DFT results

* BaMgSn (Pnma): r2SCAN meta-GGA elastic constant C44 35.3 GPa, elastic constant C55 24.0 GPa, elastic constant C66 30.8 GPa
* BaCu10P4 (C2/m, No. 12): r2SCAN meta-GGA elastic constant C46 -5.7 GPa
* Mg2MnO6Ta (P1, No. 1): r²SCAN+U elastic constant C24 32.1 GPa, elastic constant C25 -6.9 GPa, elastic constant C26 1.3 GPa, elastic constant C34 26.7 GPa, elastic constant C35 -10.4 GPa, elastic constant C36 -1.2 GPa
* Rh4WZn3 (P4/mmm, No. 123): r2SCAN meta-GGA elastic constant C11 348 GPa, elastic constant C12 122 GPa, elastic constant C13 198 GPa, elastic constant C33 266 GPa, elastic constant C44 107 GPa, elastic constant C66 65.4 GPa
* C36H44 (P-1, No. 2): r²SCAN+rVV10 elastic constant C45 0.5 GPa, elastic constant C46 3.1 GPa, elastic constant C56 0.2 GPa
* aluminum orthovanadate (P-1, No. 2): r2SCAN meta-GGA elastic constant C24 -5.5 GPa, elastic constant C25 2.9 GPa, elastic constant C26 5.2 GPa, elastic constant C34 6.7 GPa, elastic constant C35 5.3 GPa, elastic constant C36 5.6 GPa
* half-Heusler IrMnSb: r2SCAN meta-GGA elastic constant C11 190 GPa, elastic constant C12 112 GPa, elastic constant C44 49.4 GPa
* C7H17EuO11 (P-1, No. 2): r²SCAN+rVV10 elastic constant C24 -1.2 GPa, elastic constant C25 -8.9 GPa, elastic constant C26 2.5 GPa, elastic constant C34 0.9 GPa, elastic constant C35 0.9 GPa, elastic constant C36 2.2 GPa